Calculated properties

With r²SCAN+rVV10, we obtain for zinc- and hafnium-codoped wurtzite AlN, with 16.7% and 16.7% of cation sites occupied, respectively ((0001) film, in-plane biaxial strain -2%, a single quasi-random Al32Zn8Hf8N48 configuration) an average volume per cation of 22.09 Å³, a lattice parameter ratio c/a of 1.633, an average internal cell parameter u, in units of c of 0.3787 and a half the trace of the in-plane stress tensor (tensile positive) of -7.5 GPa. With r²SCAN+rVV10, we obtain for ZrO2 in the polar orthorhombic Pca2_1 structure with La replacing 6.25% and Al replacing 6.25% of the cations, charge-balanced by vacancies on 3.12% of the O sites (stress-free cell, one SQS of composition Zr28La2Al2O62, uniform +P to -P reversal, polar ↔ spacer layers) (remark: the polar phase is strongly distorted; includes an atom's hop to another site) a volume per cation at the transition state of 34.29 Å³ and a theoretical E_gap (at the transition state) of 4.0 eV. Calculations on w-AlN:Sc with Sc at 50% of cation sites ((0001) film, in-plane biaxial strain +1%, a single quasi-random Al24Sc24N48 configuration) with r²SCAN+rVV10 yield an average volume per cation of 23.81 Å³, a lattice parameter ratio c/a of 1.377, an average internal cell parameter u, in units of c of 0.4336 and a half the trace of the in-plane stress tensor (tensile positive) of 1.3 GPa. Calculations on tetragonal (P42/nmc) ZrO2 with Ca on 3.12% of the cation sites and compensating vacancies on 1.56% of the O sites (clamped to the polar phase's (001) plane at -2% biaxial strain, in its own lowest orientation, one quasi-random Zr31CaO63 cell) with r²SCAN+rVV10 yield an average volume per cation of 32.89 Å³ and a half the trace of the in-plane stress tensor (tensile positive) of -7.3 GPa. With r²SCAN+rVV10, we obtain for wurtzite-type AlN doped with calcium on 8.33% of the cation sites and oxygen on 8.33% of the anion sites (stress-free, Al44Ca4N44O4 SQS supercell, one configuration) an average volume per cation of 21.58 Å³, a lattice parameter ratio c/a of 1.584 and an average internal cell parameter u, in units of c of 0.3853. Calculations on Ca-Ge co-doped h-BN-like GaN (8.33% Ca, 8.33% Ge of cation sites), constrained to be planar (stress-free, Ga40Ca4Ge4N48 SQS supercell, one configuration) with r²SCAN+rVV10 yield an average volume per cation of 22.71 Å³ and a lattice parameter ratio c/a of 1.370. Calculations on the noncentrosymmetric orthorhombic Pca2₁ polymorph of Hf0.5Zr0.5O2 (Hf16Zr16O64 SQS (one configuration), (001) film strained biaxially by -1%, collective polarization reversal, anions crossing the cation planes, Pbcm-mediated) with r²SCAN+rVV10 yield a volume per cation at the transition state of 32.40 Å³ and a theoretical E_gap (at the transition state) of 4.7 eV. With r²SCAN+rVV10, we obtain for sphalerite-structure GaN:(Mg,Hf) with 16.7 at.% Mg and 16.7 at.% Hf relative to all cations (stress-free, Ga32Mg8Hf8N48 SQS supercell, one configuration) an average volume per cation of 24.28 Å³. With r²SCAN+rVV10, we obtain for layered hexagonal (held flat) GaN with B on 4.17% of the cation sites (clamped to the wurtzite phase's (0001) plane at -2% biaxial strain, one quasi-random Ga46B2N48 cell) an average volume per cation of 22.85 Å³, a lattice parameter ratio c/a of 1.792 and a half the trace of the in-plane stress tensor (tensile positive) of -20.9 GPa. Calculations on calcium- and zirconium-codoped wurtzite Al0.75Sc0.25N, with 2.08% and 2.08% of cation sites occupied, respectively (no applied stress, one quasirandom Al34Sc12ZrCaN48 supercell, lowest-energy route found for polarity inversion of 48 f.u., path unconstrained) with r²SCAN+rVV10 yield a volume per cation at the transition state of 23.11 Å³, an axial ratio c/a of the saddle-point configuration of 1.524 and a theoretical E_gap (at the transition state) of 3.2 eV. With r²SCAN+rVV10, we obtain for Mg-Hf co-doped h-BN-like AlN (25% Mg, 25% Hf of cation sites), constrained to be planar (stress-free, Al24Mg12Hf12N48 SQS supercell, one configuration) an average volume per cation of 22.70 Å³ and a lattice parameter ratio c/a of 1.243. With r²SCAN+rVV10, we obtain for La/Ta co-substituted Pca2₁ ZrO2 (La on 12.5% of cation sites, Ta on 12.5% of cation sites) (stress-free, Zr24La4Ta4O64 SQS supercell, one configuration) (remark: the polar phase is strongly distorted) an average volume per cation of 35.55 Å³ and a mean polar off-site displacement of the anion sublattice from fluorite of 0.170 angstrom. Calculations on gadolinium-doped GaN, hexagonal BN-like polymorph with planarity enforced, 16.7% cation-site doping (in-plane cell vectors of the wurtzite phase's (0001) plane scaled by -2% biaxial strain, one special quasi-random Ga40Gd8N48 cell) with r²SCAN+rVV10 yield an average volume per cation of 25.95 Å³, a lattice parameter ratio c/a of 1.788 and a half the trace of the in-plane stress tensor (tensile positive) of -12.8 GPa. Calculations on Al,F-codoped polar orthorhombic ZrO2 (Pca2₁) with Al on 6.25% of cation sites and F on 3.12% of anion sites (stress-free, Zr30Al2O62F2 SQS supercell, one configuration) with r²SCAN+rVV10 yield an average volume per cation of 33.74 Å³ and a mean polar off-site displacement of the anion sublattice from fluorite of 0.248 angstrom. Calculations on Hf0.5Zr0.5O2:Ba (Pca2₁, 3.12% cation-site substitution, 1.56% of O sites vacant for charge balance) (no applied stress, one quasirandom Zr16Hf15BaO63 supercell, lowest-energy route found for polarity inversion of 32 f.u., path unconstrained) with r²SCAN+rVV10 yield a volume per cation at the transition state of 33.58 Å³ and a theoretical E_gap (at the transition state) of 4.4 eV. Calculations on polar orthorhombic (Pca21) HfO2 with Al on 18.8% of the cation sites and compensating vacancies on 4.69% of the O sites (stress-free, one quasi-random Hf26Al6O61 cell) with r²SCAN+rVV10 (remark: the polar phase is strongly distorted) yield an average volume per cation of 32.32 Å³ and a mean polar off-site displacement of the anion sublattice from fluorite of 0.167 angstrom.